First-principles data

formula  space group  theory  formation energy per atom [eV/atom]
ordered LaZn3Si0.5Ge0.5  Amm2  hybrid DFT (HSE06)  -0.5
Hf4Ti4C5  R3m  DFT (r2SCAN)  -0.9